Computed values

orthorhombic YIn11N12 in Pmc21 was studied in r2SCAN+rVV10, where its K0 equals 141 GPa.
Within r²SCAN, hexagonal RaVO3 in P63/mmc is found to have a K0 of 132 GPa.
cubic Ba2MgPd6 in Fm-3m was studied in r²SCAN, where its K0 equals 66 GPa.
tetragonal Ta5CuGe2 in I4/mcm was studied in r²SCAN, where its K0 equals 208 GPa.
Within r²SCAN, rhombohedral Ti5Ga2C3 in R-3m is found to have a K0 of 163 GPa.
monoclinic Sc2Zr3N6 in C2/m was studied in r²SCAN, where its K0 equals 192 GPa.
Within r²SCAN, cubic AlTa7N8 in Fm-3m is found to have a K0 of 338 GPa.
trigonal GeAsSe in P-3m1 was studied in r2SCAN+rVV10, where its K0 equals 39 GPa.
tetragonal niobium subnitride in I41/amd was studied in PBEsol, where its K0 equals 245 GPa.
Y2GeI2 in R-3m was studied in r2SCAN+D4, where its K0 equals 24 GPa.
orthorhombic Ni2Ir in Cmcm was studied in r²SCAN, where its K0 equals 255 GPa.
hexagonal Ti2NbC2N in P63/mmc was studied in PBEsol, where its K0 equals 294 GPa.
rhombohedral Cs8HgTl4In6 in R3c was studied in r2SCAN+rVV10, where its K0 equals 12 GPa.
Sb3AsO6 in P21 was studied in r2SCAN+rVV10, where its K0 equals 28 GPa.
rhombohedral Ta2Si2P5 in R3m was studied in r2SCAN+rVV10, where its K0 equals 61 GPa.
Within r²SCAN, V3CrCoB4 in Cm is found to have a K0 of 296 GPa.
Within r²SCAN, monoclinic samarium orthoniobate in C2/c is found to have a K0 of 139 GPa.
Within r²SCAN, Sr5Bi3O12 in P-1 is found to have a K0 of 112 GPa.
CsScSe2 in R-3m was studied in r2SCAN+rVV10, where its K0 equals 45 GPa.
Within r²SCAN, MoSi2-type rhenium disilicide is found to have a K0 of 242 GPa.
Within r²SCAN, AgSi2As3 in Imm2 is found to have a K0 of 73 GPa.
Within r²SCAN, CaAg2Si2 in Pmma is found to have a K0 of 80 GPa.
BaPdP in P21/c was studied in r2SCAN+rVV10, where its K0 equals 67 GPa.
Within r2SCAN+rVV10, hexagonal SnTaTe2 in P-6m2 is found to have a K0 of 54 GPa.
K5InSe4 in P21/m was studied in r2SCAN+rVV10, where its K0 equals 17 GPa.
Within r2SCAN+U, CuCmO2 in R-3m is found to have a K0 of 115 GPa.
orthorhombic YRh3Ga2 in Imma was studied in r²SCAN, where its K0 equals 157 GPa.
hexagonal Ho5Al4 in P63/mcm was studied in r²SCAN, where its K0 equals 61 GPa.
Within r²SCAN, rhombohedral ZnGa4ON4 in R3m is found to have a K0 of 187 GPa.
PtPo7O16 in C2 was studied in PBEsol, where its K0 equals 108 GPa.
monoclinic Ca2LaY5Te8 in C2/m was studied in r2SCAN+rVV10, where its K0 equals 60 GPa.
tetragonal Al2WO6 in P42/mnm was studied in r²SCAN, where its K0 equals 241 GPa.